First-principles data

Compound	Symmetry	Method	Result	observed
ZrOsIrAl	F4̄3m	PET-OMAD-S+D3(BJ) (machine-learned potential)	bulk modulus 235 GPa	-
tantalum diboride	R3̄m	r²SCAN	formation energy -0.35 eV/atom	TaB2 (hexagonal, P6/mmm): formation enthalpy = -52 kcal/mol, or -0.752 eV/atom